Calculated properties

Within HSE06 hybrid DFT, AlCsS2 in #15 is found to have a θ_D^el of 170.0 K.
GaAg2CoSc4 in #166 was studied in r2SCAN+rVV10, where its electronic density of states near the Fermi level (within about 0.2 eV) equals 0.624 states/eV per atom.
Within PET-OMat-S (machine-learned potential), NiCo3AlTa in #160 is found to have a frequency of the lowest Γ-point optical mode (negative values denote imaginary frequencies) of -34.48 1/cm.
In5GaAlSb7 in R3m was studied in PET-MAD-S 1.6 (machine-learned potential) (remark: without LO-TO splitting), where its highest phonon wavenumber at q = 0 (without LO–TO splitting) equals 182 1/cm.
Within DFT (PBEsol), CuBaTe2 in #129 (+1% isotropic strain within the (001) plane) is found to have an electronic density of states near the Fermi level (within about 0.2 eV) of 0.249 states/eV per atom, a strain energy per atom of 1.812 meV atom⁻¹ and an average in-plane stress (tensile positive) of 0.897 GPa.
Within DFT (PBEsol), Ge6Si3C in #119 (remark: doubtful) is found to have an electronic density of states near the Fermi level (within about 0.2 eV) of 0.068 states/eV per atom.
Within LAK, MoHfCN in #160 is found to have an electronic density of states near the Fermi level (within about 0.2 eV) of 0.373 states/eV per atom and an average Fermi velocity of 5.371 10⁵ m/s.
Within r2SCAN meta-GGA, NiFe7 in #47 is found to have a cell length a of 2.850 angstrom, a b-axis length of 4.047 angstrom, a cell length c of 8.070 angstrom, a calculated density of 8.021 g/cc, an average nearest-neighbor distance of 2.468 angstrom and a shortest Ni nearest-neighbour distance of 2.471 angstrom.